- rhombohedral KLuS2 (10-14)/cubic CuBr (110) interface: r2SCAN+rVV10 ideal work of separation (W_sep) 0.590 J/m2, shortest nearest-neighbour distance across the interface 2.16 angstrom, interfacial dipole -1.17 eV
- wolframite NiWO4 (120)/orthorhombic GeAsSe (001) interface: r2SCAN+rVV10 ideal work of separation (W_sep) 0.378 J/m2, shortest nearest-neighbour distance across the interface 2.68 angstrom, interfacial dipole 0.913 eV